{"compound": "cubic ruthenium aluminide (RuAl)", "space_group": "Pm-3m, #221", "system": "carbon atoms inserted at random interstitial positions, concentration of 11.8 per 100 host sites, no thermal vibrations, isotropic average", "method": "PBEsol + Kubo-Greenwood", "remark": "not checked against measurements", "residual resistivity [μΩ cm]": 84.7, "residual resistivity per defect concentration [μΩ cm per % of sites]": 7.2}
{"compound": "WSi2", "space_group": "I4/mmm", "system": "antisite disorder, long-range order parameter 0.50, where 1 is ordered and 0 random, atoms at rest, averaged over directions", "method": "PBEsol + Kubo-Greenwood", "remark": "not checked against measurements; the host has few or slow carriers, so it may be off severalfold; spin-orbit coupling, which is left out, would probably raise it; the lattice partly rebuilt itself on relaxing; a cell changed shape, which a film might not allow", "residual resistivity [μΩ cm]": 241}
{"compound": "cubic titanium monocarbide (TiC)", "space_group": "Fm-3m, #225", "system": "randomly distributed N_C substitutional defects, mean over directions with stationary atoms, defect-to-lattice-site ratio 5.8:100, or 12% of the carbon positions", "method": "PBEsol + Kubo-Greenwood", "remark": "not checked against measurements; over 15% unsure, as the sampled cells differ; the extrapolation to zero broadening is over 20% unsure; unreliable and perhaps mostly an artifact, as the method gives even the perfect crystal a sizable resistivity", "residual resistivity [μΩ cm]": 16.1, "residual resistivity per defect concentration [μΩ cm per % of sites]": 2.8}
{"compound": "cubic copper (Cu)", "space_group": "Fm-3m, #225", "system": "carbon atoms inserted at random interstitial positions, concentration of 5.8 per 100 host sites, no thermal vibrations, isotropic average", "method": "LDA + Kubo-Greenwood on PBEsol geometries", "remark": "not checked against measurements", "residual resistivity [μΩ cm]": 44.4, "residual resistivity per defect concentration [μΩ cm per % of sites]": 7.7}
{"compound": "cubic zirconium mononitride (ZrN)", "space_group": "Fm-3m, #225", "system": "random distribution of nitrogen vacancies, mean over directions with stationary atoms, defect-to-lattice-site ratio 12.0:100, or 24% of the nitrogen positions", "method": "r²SCAN + Kubo-Greenwood on PBEsol geometries", "remark": "not checked against measurements", "residual resistivity [μΩ cm]": 138, "residual resistivity per defect concentration [μΩ cm per % of sites]": 11}
{"compound": "trigonal Ni2Al3", "space_group": "P-3m1, #164", "system": "random distribution of nickel vacancies, mean over directions with stationary atoms, defect-to-lattice-site ratio 12.0:100, or 30% of the nickel positions", "method": "r²SCAN + Kubo-Greenwood on PBEsol geometries", "remark": "not checked against measurements", "residual resistivity [μΩ cm]": 54.8, "residual resistivity per defect concentration [μΩ cm per % of sites]": 4.6}
{"compound": "cubic iridium (Ir)", "space_group": "Fm-3m, #225", "system": "randomly distributed P_Ir substitutional defects, concentration of 2.9 per 100 host sites, no thermal vibrations, isotropic average", "method": "LDA + Kubo-Greenwood on PBEsol geometries", "remark": "not checked against measurements; spin-orbit coupling, which is left out, would probably raise it", "residual resistivity [μΩ cm]": 14.5, "residual resistivity per defect concentration [μΩ cm per % of sites]": 5.0}
{"compound": "hexagonal Al5W", "space_group": "P6322, #182", "system": "randomly distributed Al_W substitutional defects, mean over directions with stationary atoms, defect-to-lattice-site ratio 6.2:100, or 38% of the tungsten positions", "method": "PBEsol + Kubo-Greenwood", "remark": "not checked against measurements", "residual resistivity [μΩ cm]": 92.3, "residual resistivity per defect concentration [μΩ cm per % of sites]": 15}
{"compound": "cubic Al2Ca", "space_group": "Fd-3m, #227", "system": "random distribution of calcium vacancies, mean over directions with stationary atoms, defect-to-lattice-site ratio 5.9:100, or 18% of the calcium positions", "method": "r²SCAN + Kubo-Greenwood on PBEsol geometries", "remark": "not checked against measurements", "residual resistivity [μΩ cm]": 21.9, "residual resistivity per defect concentration [μΩ cm per % of sites]": 3.7}
{"compound": "MoSi2", "space_group": "I4/mmm", "system": "randomly placed Mo vacancies, 3.2 per 100 lattice sites, or 10% of the Mo sites, atoms at rest, averaged over directions", "method": "LDA + Kubo-Greenwood on PBEsol geometries", "remark": "not checked against measurements; over 15% unsure, as the sampled cells differ; the extrapolation to zero broadening is over 20% unsure; the cells have too few levels near the Fermi level for a sure extrapolation; the true value may be far higher, owing to localization; the host has few or slow carriers, so it may be off severalfold", "residual resistivity [μΩ cm]": 686, "residual resistivity per defect concentration [μΩ cm per % of sites]": 220}
{"compound": "cubic nickel disilicide (NiSi2)", "space_group": "Fm-3m, #225", "system": "randomly distributed C_Si substitutional defects, mean over directions with stationary atoms, defect-to-lattice-site ratio 5.8:100, or 9% of the silicon positions", "method": "r²SCAN + Kubo-Greenwood on PBEsol geometries", "remark": "not checked against measurements; over 15% unsure, as the sampled cells differ; many defects may have changed form on relaxing", "residual resistivity [μΩ cm]": 98.3, "residual resistivity per defect concentration [μΩ cm per % of sites]": 17}
{"compound": "cubic tantalum monocarbide (TaC)", "space_group": "Fm-3m, #225", "system": "randomly distributed Ru_Ta substitutional defects, mean over directions with stationary atoms, defect-to-lattice-site ratio 12.0:100, or 24% of the tantalum positions", "method": "PBEsol + Kubo-Greenwood", "remark": "not checked against measurements", "residual resistivity [μΩ cm]": 202, "residual resistivity per defect concentration [μΩ cm per % of sites]": 17}
{"compound": "orthorhombic titanium disilicide (TiSi2)", "space_group": "Fddd, #70", "system": "nitrogen atoms inserted at random interstitial positions, concentration of 6.2 per 100 host sites, no thermal vibrations, isotropic average", "method": "LDA + Kubo-Greenwood on PBEsol geometries", "remark": "not checked against measurements", "residual resistivity [μΩ cm]": 98.2, "residual resistivity per defect concentration [μΩ cm per % of sites]": 16}
{"compound": "cubic tantalum mononitride (TaN)", "space_group": "Fm-3m, #225", "system": "randomly distributed Si_Ta substitutional defects, mean over directions with stationary atoms, defect-to-lattice-site ratio 2.9:100, or 6% of the tantalum positions", "method": "PBEsol + Kubo-Greenwood", "remark": "not checked against measurements; may be somewhat high, as the method gives the perfect crystal a resistivity too; the perfect host distorts too; part may come from the host's own distortion", "residual resistivity [μΩ cm]": 59.1, "residual resistivity per defect concentration [μΩ cm per % of sites]": 20}
{"compound": "cubic cobalt disilicide (CoSi2)", "space_group": "Fm-3m, #225", "system": "randomly distributed B_Si substitutional defects, mean over directions with stationary atoms, defect-to-lattice-site ratio 2.9:100, or 4% of the silicon positions", "method": "PBEsol + Kubo-Greenwood", "remark": "not checked against measurements", "residual resistivity [μΩ cm]": 60.4, "residual resistivity per defect concentration [μΩ cm per % of sites]": 21}
{"compound": "RhAl", "space_group": "Pm-3m", "system": "randomly placed Rh atoms on Al sites, 11.8 per 100 lattice sites, or 24% of the Al sites, atoms at rest, averaged over directions", "method": "LDA + Kubo-Greenwood on PBEsol geometries", "remark": "not checked against measurements; a cell changed shape, which a film might not allow", "residual resistivity [μΩ cm]": 158, "residual resistivity per defect concentration [μΩ cm per % of sites]": 13}